DFT results

Crystal & Functional & Remark & ΔH‡ (298 K, singlet path, vs. separated reactants) [kJ mol⁻¹] \\
\hline
gas-phase protolysis SiH3N(CH3)2 + HN(CH3)2 → SiH2(N(CH3)2)2 + H2 & PW6B95-D3(BJ)//ωB97X-D3(BJ) & the same calculation in ωB97M-V missed its lab check on activation energies & 118.8 \\